ZrNiAl in P-62m, r²SCAN geometry; r2SCAN + SOC + Boltzmann transport with a constant mean free path (remark: the same calculation in r2SCAN missed its lab check; so anisotropic that a polycrystal's value can lie far from the mean); ordinary low-field Hall coefficient RH for B ∥ a at 295 K (negative for electrons): -0.803 ×10⁻¹⁰ m³/C; initial slope dρ_H/dB of the ordinary Hall resistivity at 295 K for B ∥ c (negative if electron-like): 72.3 ×10⁻¹⁰ m³/C; ordinary Hall effect (OHE) coefficient averaged over orientations at 295 K (weak field, negative for electrons): 23.6 ×10⁻¹⁰ m³/C